DFT results

MgW [Cmmm], -1% biaxial strain in the (010) plane by DFT (PBEsol) -> lowest optical-branch frequency at the BZ center (negative for an imaginary mode) 109.5 cm⁻¹
cubic Laves phase Au$_2$Pb, -1% (001) biaxial strain by r2SCAN meta-GGA -> lowest optical-branch frequency at the BZ center (negative for an imaginary mode) -26.72 cm⁻¹
ordered Hf$_{0.5}$Zr$_{0.5}$N [P4/mmm] by DFT (PBEsol) -> lowest optical-branch frequency at the BZ center (negative for an imaginary mode) 177.6 cm⁻¹
ordered HgS$_{0.4}$Se$_{0.6}$ [I-4m2] by Stillinger-Weber (force field) -> lowest optical-branch frequency at the BZ center (negative for an imaginary mode) 37.10 cm⁻¹
AlGaSrTe$_4$ [I222] by MACE-MPA-0 (machine-learned potential) -> lowest optical-branch frequency at the BZ center (negative for an imaginary mode) 28.88 cm⁻¹
Sc2YN3 [I4/mmm] by PET-OMAD-S (machine-learned potential) -> lowest optical-branch frequency at the BZ center (negative for an imaginary mode) 166.0 cm⁻¹
PtW [P4/mmm], -4.5% strain along the [110] axis, no transverse cell relaxation by PET-OMat-S (machine-learned potential) -> lowest optical-branch frequency at the BZ center (negative for an imaginary mode) 98.83 cm⁻¹
AsFK$_4$ [R-3m] by SevenNet-0 (machine-learned potential) (remark: doubtful: it relaxed to a cell whose proportions differ from the given one's by over 8%) -> lowest optical-branch frequency at the BZ center (negative for an imaginary mode) -132.3 cm⁻¹
hcp copper by DFT (PBEsol) -> lowest optical-branch frequency at the BZ center (negative for an imaginary mode) 107.3 cm⁻¹
L10 iron platinum, -1.6% (001) biaxial strain by SevenNet-0 (machine-learned potential) -> lowest optical-branch frequency at the BZ center (negative for an imaginary mode) 94.52 cm⁻¹
ZrTiO4 [I-4m2], +4.5% biaxial strain in the (001) plane by DFT (PBE) -> lowest optical-branch frequency at the BZ center (negative for an imaginary mode) -295.9 cm⁻¹, average ε$_∞$ 5.685
Ba$_2$O$_6$SnTi [I4/mmm], in the Sr$_2$TiSnO$_6$ lattice by DFT-LDA -> lowest optical-branch frequency at the BZ center (negative for an imaginary mode) 127.5 cm⁻¹, average ε$_∞$ 5.169, mean long-wavelength refractive index 2.273, birefringence Δn (n$_e$ − n$_o$) -0.002
NaCl-type lanthanum monoarsenide, +3% (001) biaxial strain by SevenNet-l3i5 (machine-learned potential) -> lowest optical-branch frequency at the BZ center (negative for an imaginary mode) 62.14 cm⁻¹
NaPZn [P4/nmm], +3% strain along the [001] axis, no transverse cell relaxation by DFT (PBEsol) -> lowest optical-branch frequency at the BZ center (negative for an imaginary mode) 108.5 cm⁻¹
Ba3HfNb2O9 [P4/mmm] by MACE-MPA-0 (machine-learned potential) -> lowest optical-branch frequency at the BZ center (negative for an imaginary mode) 59.47 cm⁻¹
Al$_2$CoRu [P4/mmm], -1.5% uniaxial deformation along [001] by MACE-MPA-0 (machine-learned potential) -> lowest optical-branch frequency at the BZ center (negative for an imaginary mode) 167.6 cm⁻¹